- aluminum nitride (P6_3mc), hexagonal wurtzite, tensile loading parallel to [10-11], cell otherwise free to deform: r2SCAN volume change (at 15% tensile strain) 7.9 %, volume change (at 17.5% tensile strain) 9.1 %, volume change (at 20% tensile strain) 10.4 %, volume change (at 20.6% tensile strain) 10.7 %, volume change (at 21.2% tensile strain) 11.2 %, volume change (at 21.9% tensile strain) 11.5 %
- TaN (P-6m2), WC-type structure, in tension along [0001], other stresses relaxed: r2SCAN (remark: past the first instability in r2SCAN) volume change (at 17.5% tensile strain) 13.5 %, volume change (at 20% tensile strain) 15.8 %, volume change (at 22.5% tensile strain) 18.0 %, volume change (at 25% tensile strain) 20.4 %, volume change (at 27.5% tensile strain) 22.9 %, volume change (at 30% tensile strain) 25.4 %
- silicon (Fd-3m), tensile loading in the [100] direction, uniaxial stress state: r2SCAN volume change (at 30% tensile strain) 16.0 %, volume change (at 32.5% tensile strain) 13.7 %
- silicon nitride (P6_3/m), isostructural with β-Si3N4, shear plane (10-10), shear direction [-12-10], remaining stresses relaxed: r2SCAN (remark: past the peak, where the crystal may have given way) volume change (at 27.1% shear strain) -4.6 %
- Au (Fm-3m), in shear on (001) along [100], other stresses relaxed: r2SCAN volume change (at 7% shear strain) 0.3 %, volume change (at 10.5% shear strain) 0.6 %
- boron arsenide (F-43m), under (111)[11-2] shear, all other stress components relaxed: r2SCAN volume change (at 1.4% shear strain) 0.0 %, volume change (at 3.5% shear strain) 0.0 %, volume change (at 7% shear strain) 0.0 %, volume change (at 10.5% shear strain) 0.1 %, volume change (at 14% shear strain) 0.1 %, volume change (at 17.5% shear strain) 0.0 %
- molybdenum disilicide (I4/mmm), C11b-type, stress-relaxed [100] tensile test, constant hydrostatic P = 4 GPa, stress and strain referenced to the unstretched crystal at P: r2SCAN volume change (at 1% tensile strain) 0.6 %, volume change (at 2.5% tensile strain) 1.5 %, volume change (at 5% tensile strain) 3.1 %, volume change (at 7.5% tensile strain) 4.7 %, volume change (at 10% tensile strain) 6.2 %, volume change (at 12.5% tensile strain) 7.7 %
- lithium niobate (R3c), LiNbO3 prototype, [10-10] compression, all other stresses zero: r2SCAN volume change (at 12% compressive strain) -6.5 %, volume change (at 14% compressive strain) -7.7 %, volume change (at 16% compressive strain) -8.9 %
- tungsten (Im-3m), under uniaxial strain perpendicular to (111), in-plane lattice parameters fixed: r2SCAN volume change (at 36% tensile strain) 36.0 %, volume change (at 39% tensile strain) 39.0 %
- Rh (Fm-3m), under a constant hydrostatic tension of 2 GPa, in tension along [111], other stresses relaxed, stress and strain counted from the hydrostatic state: r2SCAN (remark: run without spin, though a magnetic state lies lower at the highest stress) volume change (at 1% tensile strain) 0.6 %, volume change (at 2.5% tensile strain) 1.5 %, volume change (at 5% tensile strain) 3.1 %, volume change (at 7.5% tensile strain) 4.8 %
- InP (F-43m), under a constant hydrostatic pressure of 4 GPa, in tension along [100], other stresses relaxed, stress and strain counted from the hydrostatic state: r2SCAN volume change (at 15% tensile strain) 4.2 %, volume change (at 17.5% tensile strain) 5.1 %, volume change (at 20% tensile strain) 6.1 %, volume change (at 22.5% tensile strain) 7.2 %, volume change (at 25% tensile strain) 8.3 %
- NiAl (Pm-3m), in tension along [110], other stresses relaxed: r2SCAN (remark: past the first instability in r2SCAN) volume change (at 25% tensile strain) 15.8 %, volume change (at 27.5% tensile strain) 17.6 %
- ruthenium aluminide (Pm-3m), uniaxial tension along [100] superimposed on a constant hydrostatic pressure of 8 GPa, other stress components relaxed, stress and strain relative to the hydrostatic state: r2SCAN volume change (at 1% tensile strain) 0.4 %, volume change (at 2.5% tensile strain) 0.9 %, volume change (at 5% tensile strain) 1.8 %, volume change (at 7.5% tensile strain) 2.8 %, volume change (at 10% tensile strain) 3.8 %, volume change (at 12.5% tensile strain) 4.8 %
- ruthenium (P6_3/mmc), constant hydrostatic P = −2 GPa, tension ∥ [0001], other σ_ij relaxed, σ and ε referenced to the state under P alone: r2SCAN (remark: past the first instability in r2SCAN) volume change (at 22.5% tensile strain) 13.9 %
- titanium nitride (Fm-3m), tensile loading in the [111] direction, uniaxial stress state: r2SCAN (remark: past the first instability in r2SCAN) volume change (at 32.5% tensile strain) 22.8 %, volume change (at 35% tensile strain) 25.1 %, volume change (at 37.5% tensile strain) 27.3 %, volume change (at 40% tensile strain) 29.5 %, volume change (at 42.5% tensile strain) 31.4 %, volume change (at 45% tensile strain) 33.4 %
- aluminum (Fm-3m), under (110)[001] shear, all other stress components relaxed: r2SCAN volume change (at 1.4% shear strain) 0.0 %, volume change (at 3.5% shear strain) 0.1 %, volume change (at 7% shear strain) 0.5 %, volume change (at 10.5% shear strain) 1.2 %, volume change (at 14% shear strain) 2.1 %, volume change (at 17.5% shear strain) 3.3 %
- iridium (Fm-3m), under (110)[1-10] shear, all other stress components relaxed: r2SCAN volume change (at 1.4% shear strain) 0.0 %, volume change (at 3.5% shear strain) 0.1 %, volume change (at 7% shear strain) 0.2 %, volume change (at 10.5% shear strain) 0.5 %
- C (Fd-3m), in compression along [110], other stresses relaxed: r2SCAN volume change (at 12% compressive strain) -10.7 %, volume change (at 14% compressive strain) -12.6 %, volume change (at 16% compressive strain) -14.4 %, volume change (at 18% compressive strain) -16.2 %, volume change (at 20% compressive strain) -18.0 %, volume change (at 22% compressive strain) -19.1 %
- molybdenum disulfide (P6_3/mmc), polytype 2H, tensile axis [2-1-10], other σ_ij = 0: r2SCAN+rVV10 volume change (at 1% tensile strain) 0.6 %, volume change (at 2.5% tensile strain) 1.4 %, volume change (at 5% tensile strain) 2.7 %, volume change (at 7.5% tensile strain) 3.9 %, volume change (at 10% tensile strain) 4.9 %, volume change (at 12.5% tensile strain) 5.7 %
- tungsten disilicide (I4/mmm), C11b structure, (110)[1-11] shear at a constant hydrostatic pressure of 4 GPa, other stress components relaxed, stress and strain relative to the hydrostatic state: r2SCAN volume change (at 21% shear strain) 2.5 %, volume change (at 24.5% shear strain) 3.3 %, volume change (at 28% shear strain) 4.2 %
- hafnium oxide (P2_1/c), baddeleyite, a < b < c, β = 100°, uniaxial tensile stress along [101]: r2SCAN volume change (at 6.2% tensile strain) 2.5 %, volume change (at 7.5% tensile strain) 3.0 %
- CaF2 (Fm-3m), fluorite-type structure, in shear on (001) along [100], other stresses relaxed: r2SCAN volume change (at 21% shear strain) 1.8 %
- molybdenum (Im-3m), under (123)[11-1] shear, all other stress components relaxed: r2SCAN volume change (at 21% shear strain) 1.8 %, volume change (at 24.5% shear strain) 2.2 %, volume change (at 26.2% shear strain) 2.5 %, volume change (at 28% shear strain) 2.6 %
- cobalt disilicide (Fm-3m), fluorite-type structure, under a constant hydrostatic pressure of 8 GPa, in shear on (001) along [110], other stresses relaxed, stress and strain counted from the hydrostatic state: r2SCAN (remark: past the first instability in r2SCAN) volume change (at 28% shear strain) 1.9 %, volume change (at 31.5% shear strain) 2.5 %, volume change (at 35% shear strain) 3.4 %, volume change (at 38.5% shear strain) 4.2 %, volume change (at 42% shear strain) 4.9 %
- gallium arsenide (F-43m), ordered substitutional alloy with Mg occupying 1/8 of the Ga sites, F-43m Ga7MgAs8 cell, zero net charge, (111)[11-2] shear deformation with all other strains free to relax: r2SCAN volume change (at 1.4% shear strain) 0.0 %, volume change (at 3.5% shear strain) 0.0 %, volume change (at 7% shear strain) -0.1 %, volume change (at 10.5% shear strain) -0.2 %, volume change (at 14% shear strain) -0.5 %, volume change (at 17.5% shear strain) -0.8 %
- copper (Fm-3m), uniaxial tension along [100] superimposed on a constant hydrostatic pressure of 8 GPa, other stress components relaxed, stress and strain relative to the hydrostatic state: r2SCAN (remark: past the first instability in r2SCAN) volume change (at 40% tensile strain) 21.2 %, volume change (at 42.5% tensile strain) 23.0 %, volume change (at 45% tensile strain) 24.8 %, volume change (at 47.5% tensile strain) 26.6 %
- gallium nitride (P6_3mc), wurtzite phase, under pure shear stress on the (0001) plane in the [1-100] direction: r2SCAN volume change (at 35.9% shear strain) -3.2 %, volume change (at 36.8% shear strain) -3.3 %
- indium (I4/mmm), body-centred tetragonal structure, in tension along [001], other stresses relaxed: r2SCAN (remark: in r2SCAN the structure is unstable, or nearly so, even before it's strained) volume change (at 15% tensile strain) 4.7 %, volume change (at 17.5% tensile strain) 5.9 %, volume change (at 20% tensile strain) 7.3 %, volume change (at 22.5% tensile strain) 8.8 %, volume change (at 25% tensile strain) 10.4 %, volume change (at 27.5% tensile strain) 12.2 %
- silicon carbide (F-43m), tensile loading in the [111] direction, uniaxial stress state: r2SCAN volume change (at 15% tensile strain) 14.0 %, volume change (at 17.5% tensile strain) 16.5 %
- germanium (Fd-3m), tensile loading in the [100] direction, uniaxial stress state: r2SCAN volume change (at 15% tensile strain) 9.2 %, volume change (at 17.5% tensile strain) 10.9 %, volume change (at 20% tensile strain) 12.6 %, volume change (at 22.5% tensile strain) 14.1 %, volume change (at 25% tensile strain) 15.5 %, volume change (at 27.5% tensile strain) 16.5 %
- rhodium aluminide (Pm-3m), under (112)[-1-11] shear, all other stress components relaxed: r2SCAN volume change (at 21% shear strain) 1.6 %, volume change (at 24.5% shear strain) 2.0 %, volume change (at 28% shear strain) 2.4 %, volume change (at 31.5% shear strain) 2.8 %, volume change (at 35% shear strain) 3.2 %, volume change (at 38.5% shear strain) 3.6 %
- platinum (Fm-3m), under (111)[1-10] shear, all other stress components relaxed: r2SCAN (remark: a lower, probably false magnetic state was set aside) volume change (at 1.4% shear strain) 0.0 %, volume change (at 2.4% shear strain) 0.0 %, volume change (at 3% shear strain) 0.0 %, volume change (at 3.5% shear strain) 0.1 %, volume change (at 4.4% shear strain) 0.1 %, volume change (at 5.2% shear strain) 0.1 %